Calculated properties

| crystal | system | theory | remark | weakening of adsorption relative to the clean surface (positive if weaker) [eV] |
|---|---|---|---|---|
| TiI4 on aluminum-terminated γ-TiAl(110) with a pre-existing iodine coverage of 6.6 atoms per nm² | slab cell with a surface area of 1.37 nm² | RPBE//rev-vdW-DF2 | the same calculation in rev-vdW-DF2 missed its lab check on clean surfaces; the surface itself rearranges; may include the slab's own magnetism; may include a further rebuilding of the surface; it binds differently on the clean surface | 0.43 |
| H2* on NH-precovered Ru(0001), 9.8 NH nm⁻² | slab cell with a surface area of 1.02 nm² | optB88-vdW//rev-vdW-DF2 | the same calculation in rev-vdW-DF2 missed its lab check on clean surfaces; it may split as it lands; it binds differently on the clean surface | 0.32 |
| Ni(dmap)2 adsorbed on Al/Ni-terminated NiAl(110) precovered with 4.9 C2H5 per nm² | 1.64 nm² cell, dmap: 1-dimethylamino-2-propoxide | optB88-vdW//rev-vdW-DF2 | the same calculation in rev-vdW-DF2 missed its lab check on clean surfaces; it binds differently on the clean surface | 1.23 |
| SiH3SiH2 adsorbed on Si-terminated Mo3Si(110) precovered with 5.9 I per nm² | 1.35 nm² cell | rev-vdW-DF2 | this method missed its lab check on clean surfaces; an adsorbate has partly split | 1.93 |
| Ni(dmap)2 adsorbed on Ni/Si-terminated NiSi(111) precovered with 3.9 CH3 per nm² | 1.54 nm² cell, dmap: 1-dimethylamino-2-propoxide | r2SCAN+rVV10//rev-vdW-DF2 | the same calculation in rev-vdW-DF2 missed its lab check on clean surfaces; a bond is so stretched that an adsorbate may be little more than its pieces; an adsorbed state may be short-lived | 2.21 |
| SiH3SiH2* on CsCl-structured RuSi(110), Ru/Si-terminated, precovered with 7.2 Cl nm⁻² | slab cell with a surface area of 0.97 nm² | optB88-vdW//rev-vdW-DF2 | the same calculation in rev-vdW-DF2 missed its lab check on clean surfaces; the surface itself rearranges; an adsorbate has partly split; a bond is so stretched that an adsorbate may be little more than its pieces; an adsorbed state may be short-lived; the clean surface was searched harder than the layer | 1.05 |
| BH2 adsorbed on Ir(211) with an F precoverage of 14.6 nm⁻² | slab cell with a surface area of 1.09 nm² | rev-vdW-DF2 | this method missed its lab check on clean surfaces; the layer rearranges into a higher form than its reference, and a lower one may exist; an adsorbed state may be short-lived; the layer has a lower arrangement that the search missed | 0.63 |
| SiH3SiH2SiH2* on NbSi2(10-12) (Si-terminated) with 9.1 Cl per nm² pre-adsorbed | slab cell with a surface area of 1.53 nm² | optB88-vdW//rev-vdW-DF2 | the same calculation in rev-vdW-DF2 missed its lab check on clean surfaces; the surface itself rearranges; the layer rearranges into a higher form than its reference, and a lower one may exist; an adsorbed state may be short-lived; the layer has a lower arrangement that the search missed; the search may have missed a lower arrangement of the layer; may include a further rebuilding of the surface | 0.49 |
| Co(CH2CHCH2)(CO)3 adsorbed on Co/Si-terminated CoSi(100) precovered with 2.6 CH2CHCH2 per nm² | 1.56 nm² cell | rev-vdW-DF2 | this method missed its lab check on clean surfaces; an adsorbed state may be short-lived | 0.46 |
| atomic H adsorbed on Rh(111) precovered with 1.9 hfac per nm² | 1.57 nm² cell, hfac: hexafluoroacetylacetonate | optB88-vdW//rev-vdW-DF2 | the same calculation in rev-vdW-DF2 missed its lab check on clean surfaces; the clean surface's cell may differ in width | 0.07 |
| SiH3SiHSiH3 adsorbate on the Si-terminated (011) surface of IrSi (axis setting b < a < c) precovered with 5.1 F atoms per nm² | slab cell with a surface area of 1.57 nm² | rev-vdW-DF2 | this method missed its lab check on clean surfaces; a bond is so stretched that an adsorbate may be little more than its pieces; an adsorbed state may be short-lived; an adsorbate has partly split | 0.06 |
| Al* on Mo(110) with 14.3 pre-adsorbed Al* per nm² | slab cell with a surface area of 1.75 nm² | rev-vdW-DF2 | this method missed its lab check on clean surfaces; the clean surface's cell may differ in width | 0.51 |